ωB97X-D3(BJ) gives gaseous BaMe (name: methylbarium) a Ba–C distance of 2.600 Å.